DFT (r2SCAN) run on Li2NiOsIr4 intermetallic in Pmm2, (100) face, non-spin-polarized finished: WF = 3.82 eV
DFT (r2SCAN) run on rhodium palladium indium germanide Rh2PdIn3Ge4 in I4/mmm, (110) face finished: WF = 4.16 eV
DFT (PBEsol) run on ScGeO (101) surface in P4/nmm finished: WF = 4.25 eV
DFT (PBEsol) run on potassium thallium scandium telluride KTlSc3Te6 in C2, (001) face finished: WF = 3.21 eV